DFT results

formula; case; method; remark; molecular adsorption energy (negative if bound) [eV]
SiOCH, modeled as methylated amorphous SiO2 with 2.8 Si-CH3 and 1.4 OH per nm²; trimethylamine adsorbed, A = 1.45 nm² per cell; optB88-vdW//r2SCAN+rVV10; "not checked against measurements; one patch of a glass that a learned potential made; the slab may have a lower form"; -0.92
pristine W(110); trichloro(cyclopentadienyl)hafnium adsorbed, A = 1.13 nm² per cell; rev-vdW-DF2//r2SCAN+rVV10; "this method missed its lab check on desorption; the adsorbed molecule has a nearly broken bond"; -2.86
pristine Cu(111); "tetrakis(ethylmethylamido)hafnium adsorbed on a full inhibitor layer of acetylacetone (enol) (bound by Hacac → C5H7O2* + ½ H2; 2.7 per nm²), A = 1.48 nm² per cell"; optB88-vdW//r2SCAN+rVV10; "not checked against measurements; the inhibitors move aside, over an unknown barrier"; -1.40
pristine Ru(0001); "bis(ethylcyclopentadienyl)ruthenium adsorbed on a full inhibitor layer of isopropanol (bound by iPrOH → C3H7O* + ½ H2; 3.8 per nm²), less one molecule per cell,, A = 1.57 nm² per cell"; r2SCAN+rVV10; not checked against measurements; -0.91